Calculated properties

| crystal | space group | functional | shear modulus [GPa] | E [GPa] |
|---|---|---|---|---|
| KTaTe2 | P63/mmc | r2SCAN+rVV10 | 34 | 84 |
| NaTaSi2N4 | P63/mmc | r2SCAN meta-GGA | 109 | 267 |
| ZnGa3 | Cm | r2SCAN meta-GGA | 29 | 76 |
| Mn10FeGe9N20 | I-4 | r2SCAN meta-GGA | 66 | 174 |
| nitrosyl fluoroborate | P212121 | r2SCAN+D3 | 9 | 25 |
| Mg2CuAgSb2 | I-4c2 | r2SCAN meta-GGA | 29.6 | 77.6 |
| Ba2Nb2O5 | P4/mmm | r2SCAN meta-GGA | 79 | 198 |
| ScZr2N3 | P63mc | DFT (PBEsol) | 174 | 422 |